{"formula": "Pb5Bi2O8", "sg": "P1", "xc": "r²SCAN+rVV10", "theoretical density [g/cm3]": 8.77, "cohesive energy of the solid [eV atom⁻¹]": 4.12}
{"formula": "BaSiO₂Cl₂", "sg": "P6₃/mmc, No. 194", "xc": "r²SCAN+rVV10", "theoretical density [g/cm3]": 3.23, "formation energy ΔEcp relative to the most competing phases [meV per atom]": 53, "cohesive energy of the solid [eV atom⁻¹]": 5.55}